DFT results

With vdW-DF-cx, we obtain for the (101) surface of zirconium silicide (Zr2Si) (I4/mcm, #140) (8.2 Å film) a DOS within ~0.2 eV of E_F of 0.860 states/eV per atom.